Simulation summary

r2SCAN+rVV10 predicts that the reaction H2 → H* + H* (dissociative adsorption) on clean W(110) (A = 1.13 nm² per surface cell) has a transition-state interatomic distance of the H–H bond broken in the reaction of 1.15 angstrom and a lower bound on the imaginary mode frequency at the first-order saddle point of 955 cm⁻¹.
ωB97M-V//ωB97X-D3(BJ) predicts that the gas-phase dissociation Cu(OH)(Me-amd)⁻ (rearranged) → Cu(OH)⁻ + Me-amd (Me-amd: N,N'-dimethylacetamidinato) (remark: not checked against measurements; the double hybrid and the other functionals disagree) has a fragmentation energy at 0 K of 3.87 eV.
PBE0-D3(BJ)//ωB97X-D3(BJ) gives the gas-phase bond fission of COCl₂ yielding ClCO + Cl (remark: not checked against measurements) a bond dissociation energy (BDE) at 0 K of 3.31 eV.
ωB97M-V//ωB97X-D3(BJ) predicts that the ligand-exchange pathway from VOCl₃ + Zn(C₂H₅)₂ to VO(C₂H₅)Cl₂ + Zn(C₂H₅)Cl in the gas phase (remark: not checked against measurements) has a ΔH of reaction at 298 K of -68.1 kJ/mol, a ΔrG(100 °C, 1 bar) of -71.5 kJ/mol, a ΔrG(200 °C, 1 bar) of -72.5 kJ/mol, a ΔrG(300 °C, 1 bar) of -73.5 kJ/mol and a ΔrG(400 °C, 1 bar) of -74.6 kJ/mol.
ωB97M-V/SMD//B3LYP-D4 with no outer waters predicts that [MoOCl(OH)₃(H₂O)]⁻(aq) (distorted Oh, 2S+1 = 2) has a spin population ρs(Mo) of 0.98.
PBE0-D3(BJ)//ωB97X-D3(BJ) gives homolytic cleavage of the As–F bond in gaseous AsF (remark: not checked against measurements) a bond dissociation energy (BDE) at 0 K of 4.16 eV.
ωB97M-V//PBE0-D3(BJ) predicts that the gas-phase reaction Nb(NtBu)(NEt2)3 + H2 → Nb(NtBu)H(NEt2)2 + HNEt2 (remark: not checked against measurements) has a ΔH‡ (298 K), one step, relative to separated reactants of 114.1 kJ/mol, a one-step free-energy barrier at T = 298 K and p = 1 bar, measured from the isolated reactants of 154 kJ/mol, a one-step free-energy barrier at T = 500 K and p = 1 bar, measured from the isolated reactants of 181 kJ/mol and a one-step free-energy barrier at T = 700 K and p = 1 bar, measured from the isolated reactants of 208 kJ/mol.
r2SCAN+rVV10 predicts that the reaction HF(g) → F(surface) + 1/2 H2(g) on F/Mo(110) with 1.2 F atoms nm⁻² adsorbed on the originally clean surface (surface area of 0.84 nm² per cell) (remark: this method missed its lab check) has an average reaction energy from zero to this coverage of -1.49 eV.
ωB97M-V//ωB97X-D3(BJ) predicts that the gas-phase ligand exchange MoF6 + Al(C2H5)3 → Mo(C2H5)F5 + Al(C2H5)2F has an Eckart tunnelling factor κ at 100 °C for the highest TS of 1, an Eckart tunnelling factor κ at 200 °C for the highest TS of 1, an Eckart tunnelling factor κ at 300 °C for the highest TS of 1 and an Eckart tunnelling factor κ at 400 °C for the highest TS of 1.
r2SCAN+rVV10 gives interstitial Al inside the layer in free-standing monolayer 2H-WSe2 (remark: the same atoms are lower as another defect; not checked against measurements) a zero-charge defect formation energy, bulk fcc aluminum reservoir of 4.41 eV.
r2SCAN+rVV10 predicts that one Ir atom on free-standing graphene with a 555-777 divacancy (at its adsorption site) has a q_Bader(Ir) of 0.24 e, a Hirshfeld-partitioned spin magnetization on Ir of 0.49 μB, a net magnetic moment (spin) of 1 μB and a nearest-neighbor Ir–C distance of 1.98 angstrom.
ωB97X-D3(BJ) gives gaseous NbF⁺ (quartet, cation of: niobium monofluoride) a zero-point energy of 0.038 eV and a harmonic wavenumber (ωe) of 618 cm⁻¹.